DFT results

A silver substitutional on silicon (Ag(Si)) in 4H-silicon carbide [P63mc, #186] (4H polytype, charge 0, spin 3/2, on the hexagonal site of Si, about C3v symmetry, nucleus: C with 4 Si at 1.87 to 1.89 Å, 4.78 Å from the atom with the most spin, mean of 6 alike) was studied in PBEsol on HSE06 geometries, where its A_iso(¹³C) equals 3.78 MHz, its dipolar ¹³C hyperfine coupling constant T (A∥ = a_iso + 2T) equals 1.75 MHz and its Voronoi spin population of the atom equals 0.048 electrons.

Within r²SCAN on HSE06 geometries, Mg on C's site next to O on C's site in C [Fd-3m] (charge -1, spin 1/2, about Cs symmetry, nucleus: C with 4 C at 1.48 to 1.55 Å, 1.48 Å from the atom with the most spin, mean of 2 alike) (remark: in a test radical the isotropic part was over 25% off the all-electron value) is found to have an A_iso(¹³C) of -27.1 MHz and a dipolar ¹³C hyperfine coupling constant T (A∥ = a_iso + 2T) of 1.31 MHz.